Calculations on Zn–Cl bond scission of ZnCl* to Zn* + Cl* over Co(0001) with optB88-vdW//rev-vdW-DF2 (remark: this method puts whole depositions too far uphill) yield an energy change of the surface reaction, each species adsorbed on its own of -0.28 eV. With rev-vdW-DF2, we obtain for the reaction CuCl* + Al* → AlCl* + Cu* on Al-terminated θ-CuAl2(001) (remark: this method puts whole depositions too far uphill; the surface itself rearranges) an energy change of the surface reaction, each species adsorbed on its own of 0.27 eV. Calculations on the surface reaction cyclo[C(C(C)(CH))CHCHC(CH2)CHCH](a) → cyclo[C(C(C)2)CHCHC(CH2)CHCH](a) + H(a) on the Ru(0001) facet with optB88-vdW//rev-vdW-DF2 (remark: not checked against measurements) yield an energy change of the surface reaction, each species adsorbed on its own of -0.05 eV. With RPBE//rev-vdW-DF2, we obtain for the reaction Mo(C6H6)(CO)3* + O* → Mo(CO)3* + cyclo[CH(O)CHCHCHCHCH]* on Mo(110) (remark: this method puts whole depositions too far uphill) an energy change of the surface reaction, each species adsorbed on its own of 1.48 eV. Calculations on the dissociation of adsorbed Al(CH2CHCH2)Cl into adsorbed Al(CH2CHCH2) and Cl on the Al/Ni-terminated NiAl(110) surface with r²SCAN+rVV10//rev-vdW-DF2 (remark: this method puts whole depositions too far uphill) yield an energy change of the surface reaction, each species adsorbed on its own of 0.47 eV. With RPBE//rev-vdW-DF2, we obtain for the surface reaction SiBrN(CH3)2* → N(CH3)2* + SiBr* on the Si termination of TiSi(210) indexed with b < c < a (remark: not checked against measurements) an energy change of the surface reaction, each species adsorbed on its own of 0.50 eV. Calculations on CH2NH2_ads → CH2_ads + NH2_ads on Mo2N(001) (β phase, Mo/N surface termination) with r²SCAN+rVV10//rev-vdW-DF2 (remark: not checked against measurements; the program warned about an electronic state) yield an energy change of the surface reaction, each species adsorbed on its own of -0.60 eV. Calculations on CH3N(C)CH2(ads) → CH3N(C)CH(ads) + H(ads) on the W(110) surface with optB88-vdW//rev-vdW-DF2 (remark: not checked against measurements) yield an energy change of the surface reaction, each species adsorbed on its own of -0.35 eV.